r2SCAN+D3(BJ) predicts that a 2D sheet of plumbous iodide has an ionization potential (IP) of 6.6 eV.